DFT results

Crystal & System & Method & Remark & m_loc(Ru), q = +2, PAW-sphere projection [Bohr magnetons] & m_loc(Ru), q = +1, PAW-sphere projection [Bohr magnetons] & m_loc(Ru), q = 0, PAW-sphere projection [Bohr magnetons] \\
\hline
rhombohedral perovskite LaAlO3 & point defect Ru_{Al} & r2SCAN & the spin is unsure & 1.98 & 1.44 & 0.79 \\